Simulation summary

We ran optB86b-vdW on r²SCAN geometries on iridium at an interstitial site (Ir_i) in titanium boride TiB2 [P6/mmm, #191] (remark: not checked against measurements; may not be converged with the cell's size; it pushes an atom of B off its site) and found that its heat of solution of Ir from bulk iridium is 9.98 eV.

We ran PBEsol on rescaled r²SCAN geometries on Cl trapped at a vacancy of Ti in TiAlN2 [I41/amd] (Cl next to 6 N and 3 Ti and 1 Al, one Al atom moved from its own site to a site of Ti, including the vacancy's formation, Cl taken from HCl with release of H2, removed Ti referred to the pure element) (remark: not checked against measurements) and found that its solution energy E_sol excluding zero-point energy is 9.14 eV and its E_sol incl. r2SCAN ZPE is 9.16 eV.

When iridium at an interstitial site (Ir_i) in tungsten carbide WC [P-6m2, #187] is calculated with RPBE on r²SCAN geometries (remark: not checked against measurements), the heat of solution of Ir from bulk iridium is 11.22 eV.

When one NH3 molecule in amorphous-phase As2Se3 (lowest-energy site in one cell, centered 2.2 Å from the nearest atom of the pristine glass, shortest contact N–As 2.38 Å) is calculated with PBE0-D3(BJ) on r²SCAN+rVV10 geometries (remark: not checked against measurements; a learned potential made the glass; counted from a lower form of the glass), the E_sol (vs. free gas, < 0 if bound) is -0.64 eV.

When aluminum-site silver (Ag_Al) in intermetallic PtAl2 [Fm-3m, #225] (element-rich limits at μ_i = μ_i(pure element) or where a vacancy formation energy reaches zero, other compounds neglected) is calculated with PBEsol on r²SCAN geometries (remark: not checked against measurements), the Ag impurity formation energy in the Pt-rich limit, referenced to bulk Ag is 0.28 eV and the Ag impurity formation energy in the Al-rich limit, referenced to bulk Ag is 1.58 eV.

We ran r²SCAN+rVV10 on rescaled r²SCAN geometries on the bound Ar–vacancy pair, with the vacancy on the N site, in tantalum nitride TaN [P-6m2, #187] (Ar adjacent to 6 Ta and 8 N, E_f(vacancy) included, reference states: Ar gas for the solute, pure N for the removed atom) (remark: not checked against measurements) and found that its solution energy E_sol excluding zero-point energy is 14.43 eV and its E_sol incl. r2SCAN ZPE is 14.50 eV.

We ran r²SCAN on aluminum-site iridium (Ir_Al) in intermetallic AuAl2 [Fm-3m, #225] (element-rich limits at μ_i = μ_i(pure element) or where a vacancy formation energy reaches zero, other compounds neglected) (remark: not checked against measurements) and found that its Ir impurity formation energy in the Au-rich limit, referenced to bulk Ir is 1.00 eV and its Ir impurity formation energy in the Al-rich limit, referenced to bulk Ir is 1.72 eV.

We ran optB86b-vdW on r²SCAN geometries on aluminum-site tungsten (W_Al) in intermetallic NbAl3 [I4/mmm, #139] (most stable of the symmetry-inequivalent sites, chemical-potential limits from the pure elements or the onset of spontaneous vacancies, other compounds neglected) (remark: not checked against measurements) and found that its W impurity formation energy in the Nb-rich limit, referenced to bulk W is 1.72 eV and its W impurity formation energy in the Al-rich limit, referenced to bulk W is 2.28 eV.

We ran r²SCAN on Cl trapped at a vacancy of O in IrO2 [P42/mnm] (Cl next to 3 Ir and 5 O, including the vacancy's formation, Cl taken from Cl2 gas, removed O referred to the pure element) (remark: not checked against measurements) and found that its solution energy E_sol excluding zero-point energy is 3.07 eV and its ZPE-corrected solution energy is 3.12 eV.

When the bound I–vacancy pair, with the vacancy on the Ta site, in tantalum carbide TaC [Fm-3m, #225] (I uptake from HI with H2 evolution, at a site bordered by 6 C, counting the cost of creating the vacancy by moving one Ta to its elemental phase) is calculated with PBEsol on rescaled r²SCAN geometries (remark: not checked against measurements), the solution energy E_sol excluding zero-point energy is 9.43 eV and the E_sol incl. r2SCAN ZPE is 9.45 eV.

We ran r²SCAN on silicon-site lanthanum (La_Si) in cobalt silicide CoSi2 [Fm-3m, #225] (remark: not checked against measurements) and found that its heat of solution of lanthanum (references: bulk La and bulk Si) is 3.45 eV.

When the bound I–vacancy pair, with the vacancy on the N site, in hafnium nitride HfN [Fm-3m, #225] (I with 6 Hf and 12 N neighbors, including N vacancy formation, chemical potentials from gaseous I2 for I and the pure element for N) is calculated with r²SCAN (remark: not checked against measurements; the small cell strains the trapped impurity, raising its energy), the solution energy E_sol excluding zero-point energy is 11.82 eV and the ZPE-corrected solution energy is 11.85 eV.

When one Cl2 molecule in carbon-doped oxide (SiCOH) with one CH3 per Si (amorphous Si22C22O33H66 model) (lowest-energy site in one cell, centered 1.91 Å from the nearest atom of the pristine glass, shortest contact Cl–H 2.68 Å) is calculated with rev-vdW-DF2 on r²SCAN+rVV10 geometries (remark: not checked against measurements; the glass is a bond-switching model; for the intact gas, which may also react with the glass), the E_sol (vs. free gas, < 0 if bound) is -0.39 eV.

When the bound Cl–vacancy pair, with the vacancy on the B site, in zirconium boride ZrB2 [P6/mmm, #191] (relative to the vacancy-free host, Cl adjacent to 3 B and 6 Zr, HCl as Cl source and H2 as by-product, pure B as reservoir for the removed B) is calculated with RPBE on rescaled r²SCAN geometries (remark: not checked against measurements), the solution energy E_sol excluding zero-point energy is 8.90 eV and the E_sol incl. r2SCAN ZPE is 8.90 eV.

We ran r²SCAN on chlorine at an interstitial site (Cl_i) in intermetallic TiAl [P4/mmm, #123] (energetically preferred site, Cl surrounded by 1 Al and 4 Ti, off-site Al host atoms, with respect to the isolated Cl2 molecule) (remark: not checked against measurements; run without spin, though r2SCAN would give the crystal moments) and found that its solution energy E_sol excluding zero-point energy is 2.07 eV and its ZPE-corrected solution energy is 2.12 eV.

We ran r²SCAN on one additional Co atom in an amorphous SiOₓ network with x = 1.75 (q = -1, midgap Fermi level, mean over the most stable site in each supercell) (remark: not checked against measurements; the glass is a bond-switching model) and found that its insertion energy relative to bulk Co is 3.91 eV and its incorporation energy relative to an isolated Co atom is -0.71 eV.

We ran RPBE on rescaled r²SCAN geometries on the bound P–vacancy pair, with the vacancy on the Rh site, in rhodium silicide RhSi [Pnma, #62] (P with 5 Rh and 3 Si neighbors, one Si leaving its site to form the antisite Si_Rh, incl. vacancy formation, μ_P from P2(g), μ_Rh from pure Rh) (remark: not checked against measurements) and found that its solution energy E_sol excluding zero-point energy is 2.26 eV and its E_sol incl. r2SCAN ZPE is 2.30 eV.

We ran optB86b-vdW on r²SCAN geometries on aluminum-site lanthanum (La_Al) in intermetallic CuAl2 [I4/mcm, #140] (element-rich limits at μ_i = μ_i(pure element) or where a vacancy formation energy reaches zero, other compounds neglected) (remark: not checked against measurements) and found that its La impurity formation energy in the Cu-rich limit, referenced to bulk La is -0.33 eV and its La impurity formation energy in the Al-rich limit, referenced to bulk La is -0.09 eV.

We ran PBE0-D3(BJ) on r²SCAN+rVV10 geometries on one Kr atom in amorphous-phase Al3O3N (lowest-energy site in one cell, centered 2.11 Å from the nearest atom of the pristine glass, shortest contact Kr–O 2.55 Å) (remark: not checked against measurements; a learned potential made the glass) and found that its E_sol (vs. free gas, < 0 if bound) is 2.65 eV.

We ran r²SCAN+rVV10 on r²SCAN geometries on one excess Pt atom in hydrogenated a-SiN at 20 at.% H (q = +3, midgap Fermi level, mean over the most stable site in each supercell) (remark: not checked against measurements; the glass is a bond-switching model; charge or spin leaves the guest in some cells; the guest binds to a flaw of the glass in some cells) and found that its insertion energy relative to bulk Pt is 6.15 eV and its incorporation energy relative to an isolated Pt atom is 0.04 eV.

When nickel interstitial in amorphous HfSiO4 (q = -1, midgap Fermi level, mean over the most stable site in each supercell) is calculated with DD-PBE0 on r²SCAN geometries (remark: not checked against measurements; a learned potential made the glass; this method may prefer other sites), the incorporation energy relative to an isolated Ni atom is 0.43 eV.

We ran r²SCAN+rVV10 on rescaled r²SCAN geometries on the bound Cl–vacancy pair, with the vacancy on the Al site, in vanadium aluminum carbide V2AlC [P63/mmc, #194] (Cl uptake from HCl with H2 evolution, at a site bordered by 3 V, counting the cost of creating the vacancy by moving one Al to its elemental phase) (remark: not checked against measurements) and found that its solution energy E_sol excluding zero-point energy is 3.33 eV and its E_sol incl. r2SCAN ZPE is 3.33 eV.

We ran RPBE on r²SCAN geometries on tantalum interstitial in amorphous Ru80P20 (relaxed from the largest voids, site-averaged) (remark: not checked against measurements; a learned potential made the glass) and found that its insertion energy relative to bulk Ta is -0.28 eV.

We ran PBEsol on r²SCAN geometries on silicon-site germanium (Ge_Si) in titanium silicide TiSi [Pnma, #62] (element-rich limits at μ_i = μ_i(pure element) or where a vacancy formation energy reaches zero, other compounds neglected) (remark: not checked against measurements) and found that its Ge impurity formation energy in the Ti-rich limit, referenced to bulk Ge is -1.31 eV and its Ge impurity formation energy in the Si-rich limit, referenced to bulk Ge is 0.40 eV.